{"compound": "unsupported (111) nanosheet comprising 8 cationic layers of orthorhombic Pca21-ZrO₂", "system": "polar along c, each face carrying 4 H₂O per 46 Å² cell, with 1 H⁺ fewer on the positive face and 1 more on the negative face", "method": "r2SCAN+rVV10", "remark": "not checked against measurements", "mean cation Bader charge in cation layer 7 (counted from the polarization's positive face) [e]": 2.68, "mean cation Bader charge in cation layer 8 (counted from the polarization's positive face) [e]": 2.68}
{"compound": "free-standing (1̄11) slab of monoclinic (P21/c) Hf₀.₅Zr₀.₅O₂ with 8 cation layers", "system": "alternating Hf and Zr planes, 4 O per surface per 44 Å² cell replaced by 2 F each", "method": "r2SCAN+rVV10", "remark": "not checked against measurements", "mean cation Bader charge in cation layer 7 (counted from the face with the higher vacuum level) [e]": 2.68, "mean cation Bader charge in cation layer 8 (counted from the face with the higher vacuum level) [e]": 2.73}
{"compound": "unsupported (011) nanosheet comprising 10 cationic layers of orthorhombic Pca21-HfO₂", "system": "bare slab, polar direction along c", "method": "r2SCAN+rVV10", "remark": "not checked against measurements; it may have no barrier to the lower form; only metastable", "mean cation Bader charge in cation layer 7 (counted from the polarization's positive face) [e]": 2.66, "mean cation Bader charge in cation layer 8 (counted from the polarization's positive face) [e]": 2.66, "mean cation Bader charge in cation layer 9 (counted from the polarization's positive face) [e]": 2.64, "mean cation Bader charge in cation layer 10 (counted from the polarization's positive face) [e]": 2.61}